Computed values

We ran a mean-field microkinetic model on optB88-vdW//rev-vdW-DF2 (worse than guessing on published processes) on plasma-free ALD of W metal on W(110) by successive pulses of W(CH₃)₆, O₃ and H₂ (doses: 10 Pa for 2 s then 100 Pa for 10 s then 100 Pa for 10 s, with 5 s purges) (remark: this model missed its lab check; the model has no sink for the precursor's carbon, so any that stays limits growth; saturation is unsure, as dense layers rebuild the surface; self-limited growth) and found that its net growth per cycle (GPC) of W at 300 °C is 1.9 atoms/nm² and its net growth per cycle (GPC) of W at 400 °C is 2.1 atoms/nm².